ThPt₄Ge₁₂ (Im-3), silver substituting for platinum, 1 out of 8 by DFT (r2SCAN) => unit cell dimension a 8.649 Å, mean dopant–neighbour distance over the 6 closest atoms 2.581 Å, atomic volume change ΔΩ/Ω0 0.737 %
zinc blende magnesium selenide (F-43m), rhodium substituting for magnesium, Rh doping level: 6.25% by hybrid DFT (HSE06) => unit cell dimension a 5.946 Å, mean dopant–neighbour distance over the 4 closest atoms 2.538 Å, atomic volume change ΔΩ/Ω0 -0.358 %
chalcostibite copper antimony disulphide, gold substituting for copper, 1 out of 8 by DFT (r2SCAN) => unit cell dimension a 6.118 Å, lattice parameter b 3.805 Å, lattice parameter c 14.64 Å, mean dopant–neighbour distance over the 4 closest atoms 2.485 Å, atomic volume change ΔΩ/Ω0 1.447 %
PtCu₃Zn₄ (Pmma) by DFT (r2SCAN) => unit cell dimension a 8.608 Å, lattice parameter b 5.410 Å, lattice parameter c 4.461 Å
Sc₄FeCo₃, (100) slab, ~9 Å thick ({110} of the parent cubic lattice) by DFT-PBEsol => unit cell dimension a 4.343 Å, lattice parameter b 12.25 Å, average nearest-neighbor distance ⟨dNN⟩ 2.556 Å, thickness d from the bottommost to the topmost atom 6.636 Å
D0c Pt₃Al, lithium substituting for aluminum, Li doping level: 12.5% by DFT (r2SCAN) => unit cell dimension a 5.492 Å, lattice parameter c 7.777 Å, mean dopant–neighbour distance over the 12 closest atoms 2.758 Å, atomic volume change ΔΩ/Ω0 -0.629 %
Y2V2O7 (Fd-3m), Ni substituting for V, 1 in 8 by DFT (r2SCAN) => unit cell dimension a 9.990 Å, mean dopant–neighbour distance over the 6 closest atoms 2.004 Å, atomic volume change ΔΩ/Ω0 -0.205 %
TaCo₃Al₂ (P4/mmm) by DFT (r2SCAN) => unit cell dimension a 2.786 Å, lattice parameter c 9.363 Å, crystallographic density Dx 9.411 g cm⁻³, average nearest-neighbor distance ⟨dNN⟩ 2.477 Å, mean separation ⟨d⟩ between cobalt and its 8 closest neighbors 2.516 Å
LaYPd₂ (P4/mmm) by DFT (r2SCAN) => unit cell dimension a 3.576 Å, lattice parameter c 7.207 Å
ScZnIn (P31m), magnesium substituting for zinc (next to 3 In and 6 Sc), 1 out of 9 by DFT (r2SCAN) => unit cell dimension a 7.717 Å, lattice parameter c 3.487 Å, mean dopant–neighbour distance over the 9 closest atoms 2.974 Å, atomic volume change ΔΩ/Ω0 1.535 %
PbMn₂O₆ (P-31m) by DFT-PBEsol (remark: not the ground state) => unit cell dimension a 4.919 Å, lattice parameter c 4.642 Å
Fe₃Ge (Fm-3m), calcium substituting for iron (next to 4 Fe and 4 Ge), 1 out of 24 by DFT (r2SCAN) => unit cell dimension a 5.851 Å, mean dopant–neighbour distance over the 8 closest atoms 2.722 Å, atomic volume change ΔΩ/Ω0 5.221 %
Sb₄STe₅ (Pm), bromine substituting for tellurium (site 2 of 5), 1 out of 20 by r2SCAN+D3(BJ) => unit cell dimension a 7.255 Å, lattice parameter b 4.295 Å, lattice parameter c 10.45 Å, mean dopant–neighbour distance over the 6 closest atoms 3.268 Å, atomic volume change ΔΩ/Ω0 0.174 %
Hf2SSe3 (P2/m), P substituting for S, 1 in 4 by r2SCAN+D3(BJ) => unit cell dimension a 6.082 Å, lattice parameter b 3.718 Å, lattice parameter c 12.87 Å, mean dopant–neighbour distance over the 3 closest atoms 2.532 Å, atomic volume change ΔΩ/Ω0 -1.485 %
PtS (P42/mmc), B substituting for Pt, 1 in 16 by DFT (r2SCAN) => unit cell dimension a 3.470 Å, lattice parameter c 6.074 Å, mean dopant–neighbour distance over the 4 closest atoms 2.105 Å, atomic volume change ΔΩ/Ω0 -2.076 %
BeCd3S4 (I-42m), Br substituting for S, 5% Br by DFT (r2SCAN) => unit cell dimension a 5.678 Å, lattice parameter c 11.19 Å, mean dopant–nearest-neighbour distance 2.532 Å, atomic volume change ΔΩ/Ω0 2.246 %
Ta₄N₅ (I4/m), lead substituting for tantalum, 1 out of 16 by DFT (r2SCAN) => unit cell dimension a 6.983 Å, lattice parameter c 4.285 Å, mean dopant–neighbour distance over the 6 closest atoms 2.387 Å, atomic volume change ΔΩ/Ω0 3.933 %
Co4PtNi8 (C2/m) by DFT (r2SCAN) => unit cell dimension a 7.900 Å, lattice parameter b 3.501 Å, lattice parameter c 10.39 Å, crystallographic density Dx 10.44 g cm⁻³, average nearest-neighbor distance ⟨dNN⟩ 2.453 Å, lattice parameter β (conventional cell) 93.88 degrees
SrCaRhGa, (11-20) slab, with a thickness of about 11 Å, orientation given in the ordered crystal's own axes by DFT-PBEsol => unit cell dimension a 7.371 Å, lattice parameter b 7.951 Å, average nearest-neighbor distance ⟨dNN⟩ 2.701 Å, thickness d from the bottommost to the topmost atom 8.673 Å
CoCu (R-3m) by DFT (r2SCAN) => unit cell dimension a 2.490 Å, lattice parameter c 24.75 Å, crystallographic density Dx 9.178 g cm⁻³, average nearest-neighbor distance ⟨dNN⟩ 2.453 Å, minimum atomic pair distance r_min 2.416 Å
Sn₅BiSe₆ (C2/m), lead substituting for tin (site 3 of 3), 1 out of 20 by DFT (r2SCAN) (remark: doubtful: the cells may differ in a second way, such as a distortion that only some of them made, so their differences needn't come from the stated change) => unit cell dimension a 7.319 Å, lattice parameter b 12.83 Å, lattice parameter c 7.527 Å, atomic volume change ΔΩ/Ω0 0.746 %
Co₂NiB (C2), palladium substituting for nickel, 1 out of 8 by DFT-PBEsol => unit cell dimension a 11.91 Å, lattice parameter b 4.126 Å, lattice parameter c 8.455 Å, mean dopant–neighbour distance over the 13 closest atoms 2.462 Å, atomic volume change ΔΩ/Ω0 1.815 %
Cu₄Zn₃ (R-3), aluminum substituting for zinc, Al doping level: 8.33% by DFT (r2SCAN) => unit cell dimension a 10.90 Å, lattice parameter c 5.026 Å, mean dopant–neighbour distance over the 8 closest atoms 2.531 Å, atomic volume change ΔΩ/Ω0 0.203 %
Ga2B4As3Sb3 (P3m1) by DFT (r2SCAN) => unit cell dimension a 3.758 Å, lattice parameter c 18.56 Å
titanium trialuminide (TiAl₃) (I4/mmm), gold substituting for aluminum (site 5 of 5), Au doping level: 8.33% by DFT (r2SCAN) => unit cell dimension a 3.865 Å, lattice parameter c 33.56 Å, mean dopant–neighbour distance over the 12 closest atoms 2.824 Å, atomic volume change ΔΩ/Ω0 0.510 %
InNbO4 (P2/c), Hg substituting for In, 1 in 4 by DFT (r2SCAN) => unit cell dimension a 4.886 Å, lattice parameter b 5.855 Å, lattice parameter c 5.167 Å, mean dopant–neighbour distance over the 6 closest atoms 2.256 Å, atomic volume change ΔΩ/Ω0 1.798 %
actinium oxybromide (AcOBr) (P4/nmm) by DFT (r2SCAN) => unit cell dimension a 4.308 Å, lattice parameter c 7.598 Å, crystallographic density Dx 7.607 g cm⁻³, average nearest-neighbor distance ⟨dNN⟩ 2.793 Å, mean separation ⟨d⟩ between bromine and its 18 closest neighbors 3.733 Å; vs experiment: a = 4.29, c = 7.42 Å (PbFCl type), density = 7.9 g/cm³ (tetragonal, 298 K)
Ta₃Mo (Pmma) by DFT (r2SCAN) => unit cell dimension a 4.626 Å, lattice parameter b 3.247 Å, lattice parameter c 9.237 Å, crystallographic density Dx 15.29 g cm⁻³, average nearest-neighbor distance ⟨dNN⟩ 2.765 Å, minimum atomic pair distance r_min 2.731 Å
Ca₃Pd₂ (P4/mbm) by DFT (r2SCAN) => unit cell dimension a 7.785 Å, lattice parameter c 4.159 Å, crystallographic density Dx 4.388 g cm⁻³, average nearest-neighbor distance ⟨dNN⟩ 2.971 Å, minimum atomic pair distance r_min 2.824 Å
Cs₂PdI₂Br₄ (I4/mmm), sulfur substituting for bromine, 1 out of 16 by DFT (r2SCAN) => unit cell dimension a 8.559 Å, lattice parameter c 9.008 Å, mean dopant–nearest-neighbour distance 2.254 Å, atomic volume change ΔΩ/Ω0 -0.556 %
Pb₄Sn₃S₇ (Cm), iodine substituting for sulfur (site 2 of 7), 1 out of 21 by DFT-PBEsol => unit cell dimension a 7.185 Å, lattice parameter b 4.107 Å, lattice parameter c 24.16 Å, mean dopant–neighbour distance over the 6 closest atoms 3.217 Å, atomic volume change ΔΩ/Ω0 1.988 %
ZrSnPt₂S₈ (P-3m1) by r2SCAN+D3(BJ) => unit cell dimension a 3.598 Å, lattice parameter c 22.15 Å